DFT results

pristine Ir(111) slab, band of the Al-C stretch of CH3 bonded to Al (mixed with the rock of CH3 bonded to Al; one mode per cell) at the reacting site before the step Cl* + AlMe2* → AlMe2Cl (earlier: AlMe2Cl monomer dissociates at its bond to Cl), 1.0 nm² surface cell by r2SCAN+rVV10 => mean bond distance of the stretching bonds 1.942 Å, axial component of the bond's Cartesian interatomic force constant 12.2 eV/Å², band composition (share of the assigned motion) 53 %
hydroxylated monoclinic HfO2(001), with 7.6 bridging OH per nm², N atom (in C4H13HfN2O; bonded to 2 C and Hf; one of 2 alike) of the adsorbed product of the step O-Hf(NMe2)3* + H2O → O-Hf(NMe2)2(OH)* + HNMe2 (earlier: Hf(NMe2)4 binds at O-H and loses NMe2 as HNMe2), coverage 0.95 per nm² by r2SCAN+rVV10 (remark: the product may have lower forms) => length of the shortest nitrogen–carbon bond 1.44 Å, max. N-C bond distance 1.45 Å, r(N-Hf) 2.06 Å, vertical offset Δz from the highest non-H atom of the pre-adsorption surface 2.7 Å
4H-SiC (P63mc) with Se on 6.25% of the Si sites (3.0×10²¹ cm⁻³), periodic array of neutral dopants, site beside 4 C (quasi-cubic), at the undoped r2SCAN lattice, site symmetry m, no spin-orbit coupling by HSE06 on r2SCAN geometries (remark: not checked against measurements; another form is close in energy, and other methods may prefer it; one dopant per cell can't show mixed charge states) => free-carrier-to-dopant ratio n_free/N_dop (carriers in host bands) 0.00
CdSe:Br (wurtzite, P63mc) with Br_Se on 6.25% of the Se sublattice, 1.1×10²¹ cm⁻³, without spin-orbit coupling, r2SCAN+rVV10 cell size and shape kept as before doping, periodically spaced neutral dopants by TASK on r2SCAN geometries (remark: not checked against measurements) => n/ND 1
the antiphase boundary on (2 3 1) with displacement vector 1/2[1 -1 1] in CsCl-type ScAl by DFT (r2SCAN) (remark: not checked against measurements) => anti-phase boundary energy 0.391 J m⁻²
cristobalite-like germanium diselenide in I-42d, #122, cobalt-for-germanium substitution, chemical potentials referenced to the elemental phases by hybrid DFT (HSE06) (remark: a hybrid suits this metal reservoir poorly; not checked against measurements) => ΔHf (EF = E_VBM + Eg/2) 0.50 eV, equilibrium charge state for a mid-gap Fermi level -2 e, charge-state 0 formation energy (EF at the VB maximum) 1.35 eV, charge-state -1 formation energy (EF at the VB maximum) 1.86 eV, charge-state -2 formation energy (EF at the VB maximum) 2.95 eV
the aqueous equilibrium [RuBr(H2O)5]²⁺ + Br⁻ ⇌ [RuBr2(H2O)4]⁺ + H2O by PBE0-D3(BJ)/SMD//B3LYP-D4 with no outer waters (remark: the same calculation in ωB97M-V/SMD missed its lab check; the method's mean absolute error on like measurements is 10.0 log units) => binding constant expressed as log10 K at 25 °C 12.1
interstitial F beneath the mixed Si/Ti-terminated (131) surface of C54 TiSi2, axes a < b < c, the most weakly bound atom of an adsorbed layer of 5.4 F atoms/nm² (4 per cell), with the others left on the surface, most stable site 2.15 to 4.3 Å deep by rev-vdW-DF2 (remark: this method missed its lab check on pure metals; metastable, as a structure with a displaced host atom lies lower) => energy relative to the adsorbed state F* 2.96 eV